Crystal & Symmetry & System & Theory & Remark & Result \\
\hline
molecular O$_{2}$ at an interstitial site in a-InGaZnO$_{4}$ generated with a cooling rate of 270 K/ps & - & mean over sites beside voids, Fermi level at the conduction band minimum, against O2 gas & r2SCAN meta-GGA & a learned potential made the glass; not checked against measurements, and a related check on crystals missed; without dispersion & formation energy (charge 0) 0.31 eV; formation energy (charge -1) -0.22 eV; formation energy (charge -2) -0.46 eV \\
freestanding HfO$_{2}$ membrane with (101) faces and 4 cation layers, derived from the polar oIII polymorph (Pca2_1) & - & polar axis c, with 1 × (F⁻ added on the positive face and O replaced by F on the negative face) per 36 Å² cell & r2SCAN+rVV10 & not checked against measurements & mean cation Bader charge in cation layer 1 (counted from the polarization's positive face) 2.62 e; mean cation Bader charge in cation layer 2 (counted from the polarization's positive face) 2.65 e; mean cation Bader charge in cation layer 3 (counted from the polarization's positive face) 2.66 e; mean cation Bader charge in cation layer 4 (counted from the polarization's positive face) 2.62 e \\
free-standing α-Al$_{2}$O$_{3}$(0001) slab (corundum, R$\bar{3}$c) with 8 cation layers & - & indexed on a 4.8 × 4.8 × 13.0 Å cell, with 1 × (O added as a peroxide) on each face per 20 Å² cell & one-shot HSE06 on r2SCAN+rVV10 orbitals and geometries & this method missed its lab check; the k-mesh can miss a band edge & ionisation energy (from the bulk band edge, mean of both faces) 8.40 eV \\
gaseous CuClBr & - & name: bromochlorocopper & ωB97M-V without VV10//ωB97X-D3(BJ) & - & dipole moment 0.75 D \\
SnF4(001) & - & 1.65 nm² cell & HSE06-D3(BJ)//r2SCAN+rVV10 & - & highest occupied level of the slab (relative to vacuum) -12.55 eV; lowest unoccupied level of the slab (relative to vacuum) -6.61 eV \\
bare W(110) & - & tetrakis(dimethylamido)zirconium adsorbed on a full inhibitor layer of bis(dimethylamino)dimethylsilane (bound by SiMe2(NMe2)2 → SiC4H12N* + C2H6N*; 1.3 per nm²), less one molecule per cell,, 1.48 nm² cell, gas at 10 Pa & transition-state theory on optB88-vdW//r2SCAN+rVV10 & not checked against measurements; its electronic state is in doubt; with estimated vibrations & log10 of the equilibrium fractional coverage by the intact molecule, ignoring reactions (250 °C) 0.0 \\
interstitial molecular O$_{2}$ in amorphous In-Ga-Zn-O with In:Ga:Zn of 2:1:2 & - & charge -1, as a superoxide ion, with O bonded to Zn at 2.47 Å, and O bonded to Zn at 2.04 Å, Zn at 2.16 Å & r2SCAN meta-GGA & a learned potential made the glass; in a larger cell the conduction band may take its electrons & O-O bond length 1.329 Å; highest harmonic wavenumber of the defect's atoms, with the host held 1157 cm-1; mean Bader charge of that O -0.41 e \\
one indium atom on an unsupported, defect-free monolayer of 1H-TaS$_{2}$ & - & - & r2SCAN+rVV10 on rev-vdW-DF2 geometries & not checked against measurements; noisy, as this method makes the sheet falsely magnetic & barrier to pass through the sheet from where it lands 5.72 eV \\
Ir(111)-(2×2) with 0.25 ML of O in fcc sites & - & surface O atom (bonded to Ir, and to C of the adsorbate; 0.8 Å above the adsorbate-free surface's top heavy atom) beside intact adsorbed hexafluorobutadiene, coverage 0.98 per nm² & r2SCAN on r2SCAN+rVV10 geometries & at best metastable, as a reacted form is lower; a bond of the surface opens & Bader charge of O (ground state) -1.11 e; Bader charge of O (with the core hole, counting its charge) -0.70 e \\
GaAs & F$\bar{4}$3m, No. 216 & slip by 1/2[1$\bar{1}$0] on the (111) plane, in the shuffle set, with 10×10²⁰ free holes per cm³ & r2SCAN meta-GGA & not checked against measurements & unstable stacking fault energy (relaxed only along the normal) 1300 mJ/m²; fraction of the slip at the energy's maximum (relaxed only along the normal) 0.5; greatest restoring stress (relaxed only along the normal) 10.95 GPa \\
the reaction Ti(N(CH3)2)3Cp(g) + 1/2 [AlCl3]2(g) + 7/2 H2(g) → TiAl(s) + CpH(g) + 3 HN(CH3)2(g) + 3 HCl(g) & - & - & rev-vdW-DF2 & this method missed its lab check, putting depositions too far uphill & electronic reaction energy 5.12 eV; reaction free energy with each gas at 1 bar (200 °C) 3.65 eV; reaction free energy with each gas at 1 bar (300 °C) 3.29 eV; reaction free energy with each gas at 1 bar (400 °C) 2.94 eV \\
Al(C2H5)3 adsorbed on Al/Ni-terminated NiAl(110) precovered with 5.3 C2H5 per nm² & - & 0.94 nm² cell & RPBE//rev-vdW-DF2 & a rough estimate, and no saddle & energy to press the molecule through the layer, relative to the gas 3.64 eV \\
Mo(N(CH$_{3}$)$_{2}$) surface species on the (111) facet of Mo & - & - & r2SCAN+rVV10//rev-vdW-DF2 & the same calculation in rev-vdW-DF2 missed its lab check & formation energy (against Mo(s), CH4(g), NH3(g) and H2(g)) 0.61 eV \\
polar orthorhombic (Pca21) HfO2 with Be on 3.12% of the cation sites and compensating vacancies on 1.56% of the O sites & - & stress-free, one quasi-random Hf31BeO63 cell, uniform polarization reversal with the polar and spacer layers swapping roles & DFT-LDA & not checked against measurements & energy of the reversed state relative to the start, with the dopants left in place -4.3 meV per formula unit; spontaneous polarization (half the charge switched along c) 50.4 μC/cm² \\
Cr_Hf defect in a free-standing 1T-HfS$_{2}$ monolayer & - & - & rev-vdW-DF2 & such values missed their lab check & transition level above valence band (+1/-1) -0.23 eV; transition level below conduction band (+1/-1) 1.45 eV; transition level relative to the vacuum level (+1/-1) -6.75 eV \\
slab model of the antipolar orthorhombic Pbca ZrO$_{2}$ (100) surface (free-standing, 6 cation layers) & - & indexed on a 10.1 × 5.3 × 5.1 Å cell, with 1 × (3 O replaced by 2 N) on each face per 27 Å² cell & r2SCAN+rVV10 & not checked against measurements & mean cation Bader charge in cation layer 1 (counted from the surface, mean of both faces) 2.40 e; mean cation Bader charge in cation layer 2 (counted from the surface, mean of both faces) 2.59 e; mean cation Bader charge in cation layer 3 (counted from the surface, mean of both faces) 2.68 e \\
Si(100)-(2×1) with every dimer capped by one NH$_{2}$ and one H, the NH$_{2}$ groups aligned on one side of the row & - & Cl atom (bonded to Si of the surface; accepting an H bond from N) of reacted SiH2Cl2 (split into ClH4NSi (with NH2 from the slab, with no bond to the surface) and Cl (on Si)), coverage 0.85 per nm² & HSE06 ΔSCF on r2SCAN+rVV10 geometries & its lab check passed, but had no case like this; other products may be lower & core-level Cl 2p3/2 binding energy (from the vacuum level of the adsorbate-free surface, calibrated to one measured line) 203.42 eV \\
single Sc adatom on suspended graphene with a tetravacancy made by removing one C atom and its three neighbours, each of its 6 edge atoms terminated by one H & - & - & rev-vdW-DF2 on r2SCAN+rVV10 geometries & the same calculation in r2SCAN+rVV10 missed its lab check & binding energy (at its deepest site, against the free atom, positive if bound) 3.17 eV; energy relative to the free atom (at the transition state for passing through) -2.97 eV; energy relative to an adatom on the pristine sheet (at its deepest site) -1.63 eV; energy relative to an adatom on the pristine sheet (at the transition state for passing through) -1.42 eV \\
amorphous Ta2O5 with 4.7 OH per nm², carrying the product of Mo(CO)6 → Mo(CO)5* + CO & - & reaction Mo(CO)5* + H2 → Mo(CO)5(H2) (which leaves the surface), 1.27 nm² cell & r2SCAN+rVV10 & one patch of a glass that a learned potential made; the slab has a lower form & Bader charge of the reacting O atom at the transition state -1.25 e; Bader charge of the reacting Mo atom at the transition state 1.44 e \\
reaction AlCpCl* → Al(Cp)* + Cl* on Al/Sc-terminated Al3Sc(111) & - & - & harmonic transition-state theory on rev-vdW-DF2 & this method missed its lab check on barriers & log10 of the forward rate constant in s⁻¹ (200 °C) 10.9; log10 of the forward rate constant in s⁻¹ (300 °C) 11.3; log10 of the forward rate constant in s⁻¹ (400 °C) 11.5; log10 of the backward rate constant in s⁻¹ (300 °C, per site at unit coverages) 10.3 \\
beta-Ga$_{2}$O$_{3}$ & C2/m, No. 12 & Al interstitial migration, path: the lowest for long-range travel along one line, charge +3 & r2SCAN meta-GGA & a rival form or path lies close; not checked against measurements & migration volume (positive if pressure raises the barrier) -0.3 Å³; slope of the migration barrier with tensile biaxial strain in the (001) plane -32 meV/%; slope of the migration barrier with tensile strain under uniaxial stress along [100] 37 meV/% \\
pristine (100) surface of TiN & - & reaction MoOCl4 → MoOCl3* + Cl* at a full inhibitor layer of butanethiol (bound by BuSH → C4H9S* + ½ H2; 5.6 per nm²), less one molecule per cell,, 1.78 nm² cell & optB88-vdW//r2SCAN+rVV10 & not checked against measurements; from a constrained structure, not a true saddle; the inhibitors move aside, over an unknown barrier; the reference layer relaxed to a lower form; the top may be a constrained point on the way into the layer & transition-state energy (relative to the separated reactants) -1.09 eV; shift of the transition-state energy by the inhibitor (inhibited less uninhibited surface, each at its best site) 3.67 eV \\
In-Ga-Zn oxide (amorphous, 1:1:2 metal atomic ratio) & - & Ga atom (bonded to 4 O; 3.58 Å from the defect) at an O vacancy (charge 0; the missing O was bonded to 1 In and 3 Zn; nearest metals In at 1.6 Å, Zn at 1.8 Å, Zn at 2.3 Å, Zn at 2.4 Å and Ga at 3.6 Å) & r2SCAN meta-GGA & not checked against measurements; a learned potential made the glass; with the core hole its sign may differ & initial-state Ga 1s binding-energy shift (relative to its element's mean in the defect-free film) -0.04 eV; initial-state Ga 1s binding-energy shift (relative to the same atom without the defect) 0.17 eV \\
an isolated pair of neutral H and Pd atoms & - & lowest electronic state found, head-on collision, by centre-of-mass energy & scalar-relativistic PBE0 & not checked against measurements & distance of closest approach (at 1000 eV) 0.1922 Å; distance of closest approach (at 3000 eV) 0.1032 Å \\